First-principles data

crystal, symmetry, case, method, remark, result
DyOs2Si2, I4/mmm, "Fe substituting for Os (Fe_Os), 25% Fe", HISS, -, electronic density of states near the Fermi level (within about 0.4 eV) 0.304 states/eV per atom; spin polarization P close to the Fermi level 12.46 %; total magnetization of the cell 11.82 Bohr magnetons; maximum site-projected spin moment 5.034 Bohr magnetons
Ag3Ca2Mg, P-3m1, "(10-10) surface plane, 4.3 Å film", r2SCAN meta-GGA, doubtful, work function φ 3.04 eV
α-PbO2-type O2Sn, -, "Ag substituting for Sn (Ag_Sn), 1 in 8", r2SCAN meta-GGA, -, total magnetization of the cell 1 Bohr magnetons; maximum site-projected spin moment 0.346 Bohr magnetons
BaBi2Mn2, I4/mmm, "(100) surface plane, 9.1 Å film", HSE06 hybrid DFT, not the ground state, total magnetic moment per atom 1.86 Bohr magnetons per atom
AsTe3Y4, I4/mmm, "(100) surface plane, 9.0 Å film", DFT (PBEsol), -, work function φ 3.00 eV
Ag2CdSiS4, I-42m, "(100) surface, 13.8 Å film", SCAN+rVV10, -, CBM depth below vacuum 5.25 eV
PdAu7, Fm-3m, "Pt substituting for Pd, 1 in 4", DFT (PBEsol), -, electronic density of states near the Fermi level (within about 0.4 eV) 0.283 states/eV per atom
Hf2S4Se2Zr, P3m1, -, evGW@r2SCAN, -, computed maximum gap around the Fermi energy 1.581 eV; computed HOMO-LUMO gap 1.581 eV
CuScSe4Zr, Imma, "Ti substituting for Sc (Ti_Sc), 1 in 4", DFT (PBEsol), doubtful, total magnetization of the cell 0.296 Bohr magnetons; maximum site-projected spin moment 0.088 Bohr magnetons
Ca2Ru3O8, C2/m, "(110) surface, 5.0 Å film", r2SCAN meta-GGA, -, specific surface energy 1.08 J m⁻²
BiCoLa4Sn, P2_1/m, "neutral Co antisite on the Sn site (Co_Sn), 28-atom cell", r2SCAN meta-GGA, -, average displacement of first-nearest-neighbor atoms away from the defect site -0.081 angstrom; largest host-atom relaxation distance 0.569 angstrom
BrCuINa, P3m1, "(11-20) surface plane, 6.5 Å film", BEEF-vdW, -, CBM depth below vacuum 3.08 eV